| Crystal | Symmetry | Case | Functional | Result |
|---|---|---|---|---|
| AgCuBiO4 | Imma | Bi_i^0 defect, supercell size: 28 atoms | HSE | DOS within ~0.4 eV of EF 0.046 states/eV per atom; spin polarisation of the electronic states near the Fermi level 29.67 %; total spin magnetic moment of the cell 1 μB; highest spin moment of any atom 0.713 μB |
| CaAuAl | Pnma | neutral Au interstitial, 24-atom cell | HSE | DOS within ~0.4 eV of EF 0.354 states/eV per atom |
| Sc2Pd2Sn | P4/mbm | - | GGA-PBEsol | DOS within ~0.4 eV of EF 0.570 states/eV per atom |
| Co2WSi2 | Fmmm | - | WC | DOS within ~0.4 eV of EF 0.757 states/eV per atom |
| ZnWSe4 | Pnc2 | - | DFT-LDA | DOS within ~0.4 eV of EF 0.436 states/eV per atom |
| NiAg8 | I4/mmm | Pt_Ag defect (next to 10 Ag and 2 Ni), on 1 of 24 sublattice sites | HSE | DOS within ~0.4 eV of EF 0.281 states/eV per atom |
| Nb3Se4 | P63/m | - | GFN1-xTB (tight binding) | DOS within ~0.4 eV of EF 0.958 states/eV per atom |
| LaYZnAl | F-43m | Hf substituting for La, 1 in 8 | HSE | DOS within ~0.4 eV of EF 0.533 states/eV per atom |
| Pd2SnP | Pnma | S_P defect, on 1 of 8 sublattice sites | HISS | DOS within ~0.4 eV of EF 0.225 states/eV per atom |
| CaCo2SiP | I4mm | - | GGA-PBEsol | DOS within ~0.4 eV of EF 0.623 states/eV per atom |
| TiNb2Al2 | P4/mbm | Hf_Ti defect, on 1 of 6 sublattice sites | r²SCAN | DOS within ~0.4 eV of EF 0.704 states/eV per atom |
| LiBa5Nb4O15 | R-3m | W_Nb defect (3-fold site), on 1 of 4 sublattice sites | GGA-PBEsol | DOS within ~0.4 eV of EF 0.160 states/eV per atom |